First-principles data

interstitial C at the asymmetric 52.2° grain boundary (3 -4 0)/(2 -11 10) (Σ75) in CsCl-type NiAl, site ranked 1 of 108 from the most stable by a learned potential, 0.81 solute atoms per nm² | DFT-PBEsol (remark: not checked against measurements; may depend on the cell's size) | energy of segregation from the most favourable site in bulk NiAl (negative if exothermic): -1.97 eV